[PBE+D3(BJ)] 4H-SnS2: directionally averaged hole effective mass (harmonic mean) = 0.770 m0
[r2SCAN meta-GGA] Bi2Te2Se, sheet, +1.5% biaxial strain in its plane: directionally averaged hole effective mass (harmonic mean) = 0.673 m0, total energy per atom referenced to zero strain = 3.413 meV per atom, mean in-plane stress (σxx + σyy)/2 (negative in compression) = 1.150 N/m
[r2SCAN+D3(BJ)] CsRbF2 (No. 123) (remark: doubtful): directionally averaged hole effective mass (harmonic mean) = 1.712 m0
[DFT (PBEsol)] YAgOS (No. 160): directionally averaged hole effective mass (harmonic mean) = 0.518 m0
[DFT-LDA] Cu2InGaO4 (No. 10) (remark: doubtful): directionally averaged hole effective mass (harmonic mean) = 1.056 m0
[rVV10] SnPbBr4 (No. 10), +5.4% shear strain between [010] and [001] (remark: doubtful): directionally averaged hole effective mass (harmonic mean) = 0.891 m0
[LAK] alpha-quartz SiO2, +0.5% biaxial strain in the (0001) plane (remark: doubtful): directionally averaged hole effective mass (harmonic mean) = 3.237 m0
[DFT (PBEsol)] NaLaSeTe (R3m): directionally averaged hole effective mass (harmonic mean) = 0.622 m0
[vdW-DF-cx] In2GaAlO6 (No. 8) (remark: doubtful): directionally averaged hole effective mass (harmonic mean) = 2.093 m0
[DFT (PBEsol)] BaTiO3 (No. 20), +2.4% biaxial strain in the (001) plane: directionally averaged hole effective mass (harmonic mean) = 1.727 m0, mean in-plane normal stress in the tension-positive convention = 6.052 GPa
[DFT (PBE)] CuAlI4, sheet (remark: doubtful): directionally averaged hole effective mass (harmonic mean) = 0.849 m0
[DFT (PBEsol)] Sr2ZrPbO6 (No. 25) (remark: doubtful): directionally averaged hole effective mass (harmonic mean) = 1.415 m0
[revPBE+D3(BJ)] GaPSe4 (No. 82), -3.6% biaxial strain in the (001) plane, other dimensions held (remark: doubtful: it relaxed to a cell whose proportions differ from the given one's by over 8%): directionally averaged hole effective mass (harmonic mean) = 0.344 m0, total energy per atom referenced to zero strain = 13.05 meV per atom, mean in-plane normal stress in the tension-positive convention = -2.691 GPa
[mBJ] CsKF2 (No. 166) (remark: doubtful): directionally averaged hole effective mass (harmonic mean) = 6.088 m0
[r2SCAN+D3(BJ)] WMo3S6Se2 (No. 6), +1% uniaxial strain along [010]: directionally averaged hole effective mass (harmonic mean) = 0.740 m0, total energy per atom referenced to zero strain = 1.115 meV per atom, uniaxial stress σ (positive in tension) = 2.029 GPa
[r2SCAN meta-GGA] MgCd2ZnS4 (No. 156): directionally averaged hole effective mass (harmonic mean) = 0.533 m0
[DFT (PBEsol)] InAl3As4 (No. 6), at 0.5 GPa: directionally averaged hole effective mass (harmonic mean) = 0.215 m0
[revPBE] MgZn2Se3 (No. 156): directionally averaged hole effective mass (harmonic mean) = 0.370 m0
[SCAN] Li2BaTa2O7 (I4/mmm), -0.75% uniaxial strain along [110]: directionally averaged hole effective mass (harmonic mean) = 1.446 m0
[r2SCAN meta-GGA] KScTi2O6 (Amm2): directionally averaged hole effective mass (harmonic mean) = 1.602 m0
[PBE+D3(BJ)] WMoSTe2Se (No. 31), +1.2% biaxial strain in the (010) plane: directionally averaged hole effective mass (harmonic mean) = 1.006 m0, total energy per atom referenced to zero strain = 3.461 meV per atom, mean in-plane normal stress in the tension-positive convention = 2.279 GPa
[GLLB-SC] Ge5Si11 (No. 6), +1% biaxial strain in the (001) plane, other dimensions held: directionally averaged hole effective mass (harmonic mean) = 0.180 m0
[WC] hexagonal Na3Sb, -0.75% biaxial strain in the (0001) plane: directionally averaged hole effective mass (harmonic mean) = 0.202 m0, total energy per atom referenced to zero strain = 0.614 meV per atom, mean in-plane normal stress in the tension-positive convention = -0.452 GPa
[AM05] ZrSiC2 (No. 186): directionally averaged hole effective mass (harmonic mean) = 0.692 m0
[DFT-LDA] MoS2, 2D slab, +1% uniaxial strain along a shortest lattice vector (remark: doubtful): directionally averaged hole effective mass (harmonic mean) = 2.875 m0
[DFT-LDA] AlBNAs (P-6m2), +0.5% biaxial strain in the (0001) plane: directionally averaged hole effective mass (harmonic mean) = 0.217 m0, total energy per atom referenced to zero strain = 1.266 meV per atom, mean in-plane normal stress in the tension-positive convention = 2.734 GPa
[revPBE] CaF2 (No. 225), +2.25% shear strain between [001] and [110] (remark: doubtful): directionally averaged hole effective mass (harmonic mean) = 2.142 m0
[DFT (PBE)] InSc3O6 (Cm), on the lattice of InGa3O6 (remark: doubtful): directionally averaged hole effective mass (harmonic mean) = 1.892 m0
[r2SCAN meta-GGA] SnZnS2, 2D slab (remark: doubtful): directionally averaged hole effective mass (harmonic mean) = 0.341 m0
[DFT (PBEsol)] Li8SnO6 (R-3): directionally averaged hole effective mass (harmonic mean) = 2.095 m0
[PBE+D3] In8Se5S3 (No. 156): directionally averaged hole effective mass (harmonic mean) = 0.199 m0
[DFT-LDA] MoSSe (No. 187), +1% biaxial strain in the (0001) plane: directionally averaged hole effective mass (harmonic mean) = 0.738 m0, total energy per atom referenced to zero strain = 2.656 meV per atom, mean in-plane normal stress in the tension-positive convention = 2.575 GPa